Simulation summary

formula; system; theory; remark; result
amorphous Ta2O5 with 4.7×10¹⁴ OH/cm²; "reaction Hf(NMe2)4 → HfC8H24N4(H2)* (in which the surface's O-H bond parts, with what it took from the surface in brackets; Hf(NMe2)4 = tetrakis(dimethylamido)hafnium), 1.27 nm² slab cell, gas phase at 10 Pa"; transition-state theory on optB88-vdW//r2SCAN+rVV10; "r2SCAN+rVV10 missed its lab check on sticking probabilities; no saddle was found; one patch of a glass that a learned potential made; the product can fall back, so it assumes a further step that takes 1 s; the slab has a lower form"; "log10 of the site-normalised net rate (s⁻¹) at 150 °C, parallel reactions not considered 4.1; log10 of the site-normalised net rate (s⁻¹) at 250 °C, parallel reactions not considered 4.1; log10 of the site-normalised net rate (s⁻¹) at 350 °C, parallel reactions not considered 3.7; log10 of the site-normalised net rate (s⁻¹) at 450 °C, parallel reactions not considered 0.7"
amorphous SiO2 with 4.1×10¹⁴ OH/cm²; "reaction O-[C2H6ClSi]* + MoCl5 → O-MoCl4* + [C2H6ClSi]Cl at a full inhibitor layer of dichlorodimethylsilane (bound by SiMe2Cl2 + H* → SiC2H6Cl* + HCl; 2.8 per nm²), 1.45 nm² slab cell, gas phase at 10 Pa"; transition-state theory on r2SCAN+rVV10; "not checked against measurements; an unconfirmed saddle; one patch of a glass that a learned potential made; the slab has a lower form; with estimated vibrations"; "log10 of the site-normalised net rate (s⁻¹) at 250 °C, parallel reactions not considered -22.4; log10 of the site-normalised net rate (s⁻¹) at 400 °C, parallel reactions not considered -17.9; log10 of the site-normalised net rate (s⁻¹) at 550 °C, parallel reactions not considered -14.9"
bare W(110); "reaction [CH3O3S]* + HfCl4 → Cl* + [CH3O3S]HfCl3* at a full inhibitor layer of methanesulfonic acid (bound by MeSO3H → CH3SO3* + ½ H2; 6.1 per nm²), less one molecule per cell,, 1.48 nm² cell, gas at 10 Pa"; transition-state theory on rev-vdW-DF2//r2SCAN+rVV10; "not checked against measurements; an unconfirmed saddle; the product can fall back, so it assumes a further step that takes 1 s; with estimated vibrations"; "log10 of the site-normalised net rate (s⁻¹) at 150 °C, parallel reactions not considered -9.7; log10 of the site-normalised net rate (s⁻¹) at 250 °C, parallel reactions not considered -10.5; log10 of the site-normalised net rate (s⁻¹) at 350 °C, parallel reactions not considered -11.1"
clean TiN(100) surface; reaction MoOF4 → MoOF3* + F*, 1.16 nm² slab cell, gas phase at 10 Pa; transition-state theory on r2SCAN+rVV10; "this method missed its lab check on sticking probabilities; the product can fall back, so it assumes a further step that takes 1 s"; "log10 of the site-normalised net rate (s⁻¹) at 150 °C, parallel reactions not considered -1.8; log10 of the site-normalised net rate (s⁻¹) at 250 °C, parallel reactions not considered 0.8; log10 of the site-normalised net rate (s⁻¹) at 350 °C, parallel reactions not considered 1.3; log10 of the site-normalised net rate (s⁻¹) at 450 °C, parallel reactions not considered 1.0"
bare Ru(0001) slab; "reaction RuO4 → RuO3* + O* at a full inhibitor layer of bis(dimethylamino)dimethylsilane (bound by SiMe2(NMe2)2 → SiC6H17N2* + ½ H2; 1.9 per nm²), 1.57 nm² slab cell, gas phase at 10 Pa"; transition-state theory on optB88-vdW//r2SCAN+rVV10; "not checked against measurements; from a constrained structure, not a true saddle; other bonds change too; the adsorbed precursor is ionized, so this holds only at about one per cell; the inhibitors move aside, over an unknown barrier; with estimated vibrations"; "log10 of the site-normalised net rate (s⁻¹) at 150 °C, parallel reactions not considered 4.3; log10 of the site-normalised net rate (s⁻¹) at 250 °C, parallel reactions not considered 4.3; log10 of the site-normalised net rate (s⁻¹) at 350 °C, parallel reactions not considered 4.2"
bare Mo(110) slab; "reaction InCp → C5H4In* + H* (by C-H scission; InCp = (cyclopentadienyl)indium), 1.12 nm² slab cell, gas phase at 10 Pa"; transition-state theory on rev-vdW-DF2//r2SCAN+rVV10; "this method missed its lab check on sticking probabilities; a higher saddle may lie on the way; the adsorbed molecule has a nearly broken bond; with estimated vibrations"; "log10 of the site-normalised net rate (s⁻¹) at 150 °C, parallel reactions not considered 4.3; log10 of the site-normalised net rate (s⁻¹) at 250 °C, parallel reactions not considered 4.2; log10 of the site-normalised net rate (s⁻¹) at 350 °C, parallel reactions not considered 4.2; log10 of the site-normalised net rate (s⁻¹) at 450 °C, parallel reactions not considered 4.2"
amorphous MoO3 with 4.1 OH per nm² (a model of molybdenum's native oxide); "reaction O-H* + HfCl4 → O-HfCl3* + HCl at a full inhibitor layer of 3-hexyne (bound by hexyne + H* → C6H11*; 2.7 per nm²), 1.46 nm² cell, gas at 10 Pa"; transition-state theory on HSE06-D3(BJ)//r2SCAN+rVV10; "not checked against measurements; from a constrained structure, not a true saddle; one patch of a glass that a learned potential made; the products lie above the transition state; with estimated vibrations"; "log10 of the site-normalised net rate (s⁻¹) at 150 °C, parallel reactions not considered -3.3; log10 of the site-normalised net rate (s⁻¹) at 250 °C, parallel reactions not considered -2.2; log10 of the site-normalised net rate (s⁻¹) at 350 °C, parallel reactions not considered -1.4"
amorphous Si3N4 with 4.3 NH2 and 4.3 NH per nm²; "reaction [C6H4N3]* + Hf(NMe2)4 → NMe2* + [C6H4N3]Hf(NMe2)3 (Hf(NMe2)4 = tetrakis(dimethylamido)hafnium) at a full inhibitor layer of benzotriazole (bound by benzotriazole + NH2* → C6H4N3* + NH3; 3.4 per nm²), 1.16 nm² cell, gas at 10 Pa"; transition-state theory on r2SCAN+rVV10; "not checked against measurements; from a constrained structure, not a true saddle; its edge-sharing tetrahedra may be unusually reactive; one patch of a glass that a learned potential made; the final products' energy is unknown; the slab has a lower form; with estimated vibrations"; "log10 of the site-normalised net rate (s⁻¹) at 150 °C, parallel reactions not considered -36.9; log10 of the site-normalised net rate (s⁻¹) at 250 °C, parallel reactions not considered -31.1; log10 of the site-normalised net rate (s⁻¹) at 350 °C, parallel reactions not considered -27.2"
monoclinic ZrO2(-111), hydroxylated (4.5 bridging OH per nm²); reaction MoCl5 → MoCl4* + Cl*, 1.33 nm² slab cell, gas phase at 10 Pa; transition-state theory on rev-vdW-DF2//r2SCAN+rVV10; "this method missed its lab check on sticking probabilities; an unconfirmed saddle; includes a rearrangement of the surface; other bonds change too; the product can fall back, so it assumes a further step that takes 1 s; the saddle may be that of another motion; with estimated vibrations"; "log10 of the site-normalised net rate (s⁻¹) at 150 °C, parallel reactions not considered 3.5; log10 of the site-normalised net rate (s⁻¹) at 250 °C, parallel reactions not considered 2.8; log10 of the site-normalised net rate (s⁻¹) at 350 °C, parallel reactions not considered 2.3; log10 of the site-normalised net rate (s⁻¹) at 450 °C, parallel reactions not considered 2.0"
amorphous HfO2 with 6.7×10¹⁴ OH/cm²; "reaction O-H* + Hf(NMe2)4 → O-Hf(NMe2)3* + HNMe2 (Hf(NMe2)4 = tetrakis(dimethylamido)hafnium) at a full inhibitor layer of hexanethiol (bound by HexSH + OH* → C6H13S* + H2O; 4.2 per nm²), less one molecule per cell,, 1.19 nm² slab cell, gas phase at 10 Pa"; transition-state theory on HSE06-D3(BJ)//r2SCAN+rVV10; "not checked against measurements; an unconfirmed saddle; one patch of a glass that a learned potential made; the separated products may be too high; with estimated vibrations"; "log10 of the site-normalised net rate (s⁻¹) at 150 °C, parallel reactions not considered -13.2; log10 of the site-normalised net rate (s⁻¹) at 250 °C, parallel reactions not considered -12.1; log10 of the site-normalised net rate (s⁻¹) at 350 °C, parallel reactions not considered -11.4"
amorphous Al2O3 with 7.2×10¹⁴ OH/cm²; "reaction [C2H5S2]* + MoO2Cl2 → Cl* + [C2H5S2]MoO2Cl at a full inhibitor layer of 1,2-ethanedithiol (bound by ethanedithiol + OH* → C2H5S2* + H2O; 2.7 per nm²), 1.11 nm² slab cell, gas phase at 10 Pa"; transition-state theory on HSE06-D3(BJ)//r2SCAN+rVV10; "not checked against measurements; an unconfirmed saddle; in the adsorbed product the ligand only bridges to the surface; one patch of a glass that a learned potential made; the separated products may be too high; the slab has a lower form; with estimated vibrations"; "log10 of the site-normalised net rate (s⁻¹) at 250 °C, parallel reactions not considered 4.2; log10 of the site-normalised net rate (s⁻¹) at 400 °C, parallel reactions not considered 3.5; log10 of the site-normalised net rate (s⁻¹) at 550 °C, parallel reactions not considered 2.7"
amorphous Si2N2O functionalized with NH2 at 1.7/nm², OH at 3.4/nm² and NH at 3.4/nm²; reaction AsH3 → AsH2* + H* (with the H going to the surface's N or O, opening one of the surface's Si-N bonds), 1.18 nm² slab cell, gas phase at 10 Pa; transition-state theory on rev-vdW-DF2//r2SCAN+rVV10; "this method missed its lab check on sticking probabilities; its edge-sharing tetrahedra may be unusually reactive; one patch of a glass that a learned potential made; the product can fall back, so it assumes a further step that takes 1 s; the slab has a lower form"; "log10 of the site-normalised net rate (s⁻¹) at 150 °C, parallel reactions not considered -17.8; log10 of the site-normalised net rate (s⁻¹) at 250 °C, parallel reactions not considered -14.2; log10 of the site-normalised net rate (s⁻¹) at 350 °C, parallel reactions not considered -12.2; log10 of the site-normalised net rate (s⁻¹) at 450 °C, parallel reactions not considered -12.0"
bare Cu(111); "reaction SiH3(NiPr2) → SiH2(NiPr2)* + H* (SiH3(NiPr2) = (diisopropylamino)silane) at a full inhibitor layer of butanethiol (bound by BuSH → C4H9S* + ½ H2; 6.1 per nm²), less one molecule per cell,, 1.48 nm² cell, gas at 10 Pa"; transition-state theory on optB88-vdW//r2SCAN+rVV10; "not checked against measurements; assumes that the H is carried off; with estimated vibrations"; "log10 of the site-normalised net rate (s⁻¹) at 150 °C, parallel reactions not considered -22.8; log10 of the site-normalised net rate (s⁻¹) at 250 °C, parallel reactions not considered -18.7; log10 of the site-normalised net rate (s⁻¹) at 350 °C, parallel reactions not considered -15.9"
bare Co(0001) slab; "reaction [C5H14NSi]* + Ru(EtCp)2 → EtCp* + [C5H14NSi]Ru(EtCp)* (Ru(EtCp)2 = bis(ethylcyclopentadienyl)ruthenium) at a full inhibitor layer of (dimethylamino)trimethylsilane (bound by SiMe3(NMe2) → SiC5H14N* + ½ H2; 2.0 per nm²), 1.47 nm² slab cell, gas phase at 10 Pa"; transition-state theory on r2SCAN+rVV10; "not checked against measurements; a structure isn't fully relaxed; from a constrained structure, not a true saddle; the final products' energy is unknown; with estimated vibrations"; "log10 of the site-normalised net rate (s⁻¹) at 150 °C, parallel reactions not considered -28.3; log10 of the site-normalised net rate (s⁻¹) at 250 °C, parallel reactions not considered -23.1; log10 of the site-normalised net rate (s⁻¹) at 350 °C, parallel reactions not considered -19.6"
AlN(0001) with 0.75 ML NH2 + 0.25 ML NH3 on the surface Al atoms; reaction N-H* + MoO2Br2 → N-MoO2Br* + HBr, 1.00 nm² slab cell, gas phase at 10 Pa; transition-state theory on r2SCAN+rVV10; "this method missed its lab check on sticking probabilities; includes a surface proton's move; the adsorbed by-product has given its proton to another atom; the polar slab has an unscreened field"; "log10 of the site-normalised net rate (s⁻¹) at 150 °C, parallel reactions not considered 0.2; log10 of the site-normalised net rate (s⁻¹) at 250 °C, parallel reactions not considered 0.4; log10 of the site-normalised net rate (s⁻¹) at 350 °C, parallel reactions not considered 0.4; log10 of the site-normalised net rate (s⁻¹) at 450 °C, parallel reactions not considered 0.3"
Si(100) (2×1) reconstructed surface with every dimer atom capped by one Cl; reaction Ge2H6 → GeH2(GeH3)* + H* (opening one of the surface's Si-Si bonds), 1.18 nm² slab cell, gas phase at 10 Pa; transition-state theory on r2SCAN+rVV10; "this method missed its lab check on sticking probabilities; a lower path may exist; the product can fall back, so it assumes a further step that takes 1 s; with estimated vibrations"; "log10 of the site-normalised net rate (s⁻¹) at 150 °C, parallel reactions not considered -23.2; log10 of the site-normalised net rate (s⁻¹) at 250 °C, parallel reactions not considered -18.9; log10 of the site-normalised net rate (s⁻¹) at 350 °C, parallel reactions not considered -17.6; log10 of the site-normalised net rate (s⁻¹) at 450 °C, parallel reactions not considered -17.0"
Cu2O(100) slab with 5.6 bridge-bonded OH per nm² (native Cu oxide model); "reaction O-H* + HfCl4 → O-HfCl3* + HCl at a full inhibitor layer of aniline (bound by aniline + OH* → C6H6N* + H2O; 4.2 per nm²), less one molecule per cell,, 1.43 nm² slab cell, gas phase at 10 Pa"; transition-state theory on HSE06-D3(BJ)//r2SCAN+rVV10; "not checked against measurements; with estimated vibrations"; "log10 of the site-normalised net rate (s⁻¹) at 150 °C, parallel reactions not considered 3.3; log10 of the site-normalised net rate (s⁻¹) at 250 °C, parallel reactions not considered 4.1; log10 of the site-normalised net rate (s⁻¹) at 350 °C, parallel reactions not considered 4.0"
Cl-covered Si0.5Ge0.5(100)-(2×1) in which both atoms of every dimer carry one Cl each; reaction Cl* + Ge2H6 → H* + GeH2(GeH3)Cl, 1.22 nm² slab cell, gas phase at 10 Pa; transition-state theory on HSE06-D3(BJ)//r2SCAN+rVV10; "r2SCAN+rVV10 missed its lab check on sticking probabilities; a lower path may exist; a lower, reacted state exists; one random arrangement of the alloy"; "log10 of the site-normalised net rate (s⁻¹) at 150 °C, parallel reactions not considered -12.8; log10 of the site-normalised net rate (s⁻¹) at 250 °C, parallel reactions not considered -10.3; log10 of the site-normalised net rate (s⁻¹) at 350 °C, parallel reactions not considered -8.6; log10 of the site-normalised net rate (s⁻¹) at 450 °C, parallel reactions not considered -7.3"
amorphous WO3 with 4.1 OH/nm² (model of the native oxide on W); "reaction Hf(NMe2)4 → HfC8H24N4(H2)* (in which the surface's O-H bond parts, with what it took from the surface in brackets; Hf(NMe2)4 = tetrakis(dimethylamido)hafnium) at a full inhibitor layer of (dimethylamino)trimethylsilane (bound by SiMe3(NMe2) + H* → SiC3H9* + C2H7N; 2.7 per nm²), less one molecule per cell,, 1.46 nm² slab cell, gas phase at 10 Pa"; transition-state theory on HSE06-D3(BJ)//r2SCAN+rVV10; "not checked against measurements; an unconfirmed saddle; one patch of a glass that a learned potential made; the product can fall back, so it assumes a further step that takes 1 s; with estimated vibrations"; "log10 of the site-normalised net rate (s⁻¹) at 150 °C, parallel reactions not considered -14.4; log10 of the site-normalised net rate (s⁻¹) at 250 °C, parallel reactions not considered -15.3; log10 of the site-normalised net rate (s⁻¹) at 350 °C, parallel reactions not considered -15.8"
amorphous TiO2 with 4.1×10¹⁴ OH/cm²; reaction Ru(C6H6)(chd) → Ru(C6H6)* + chd (Ru(C6H6)(chd) = (benzene)(1,3-cyclohexadiene)ruthenium), 1.46 nm² slab cell, gas phase at 10 Pa; transition-state theory on r2SCAN+rVV10; "this method missed its lab check on sticking probabilities; a higher saddle may lie on the way; a lower path may exist; an upper limit; its electronic state is in doubt; one patch of a glass that a learned potential made; other bonds change too; with estimated vibrations"; "log10 of the site-normalised net rate (s⁻¹) at 150 °C, parallel reactions not considered -13.9; log10 of the site-normalised net rate (s⁻¹) at 250 °C, parallel reactions not considered -10.8; log10 of the site-normalised net rate (s⁻¹) at 350 °C, parallel reactions not considered -8.7; log10 of the site-normalised net rate (s⁻¹) at 450 °C, parallel reactions not considered -7.2"
bare NiAl(110); "reaction [C6H6N]* + HfCl4 → Cl* + [C6H6N]HfCl3 at a full inhibitor layer of aniline (bound by aniline → C6H6N* + ½ H2; 4.3 per nm²), less one molecule per cell,, 0.92 nm² cell, gas at 10 Pa"; transition-state theory on r2SCAN+rVV10; "not checked against measurements; from a constrained structure, not a true saddle; with estimated vibrations"; "log10 of the site-normalised net rate (s⁻¹) at 150 °C, parallel reactions not considered 0.9; log10 of the site-normalised net rate (s⁻¹) at 250 °C, parallel reactions not considered 0.8; log10 of the site-normalised net rate (s⁻¹) at 350 °C, parallel reactions not considered 0.8"
bare Pt(111) slab; reaction HfCl4 → HfCl3* + Cl*, 1.07 nm² slab cell, gas phase at 10 Pa; transition-state theory on r2SCAN+rVV10; "this method missed its lab check on sticking probabilities; its electronic state is in doubt; the product can fall back, so it assumes a further step that takes 1 s"; "log10 of the site-normalised net rate (s⁻¹) at 150 °C, parallel reactions not considered 0.8; log10 of the site-normalised net rate (s⁻¹) at 250 °C, parallel reactions not considered 0.8; log10 of the site-normalised net rate (s⁻¹) at 350 °C, parallel reactions not considered 0.8; log10 of the site-normalised net rate (s⁻¹) at 450 °C, parallel reactions not considered 0.6"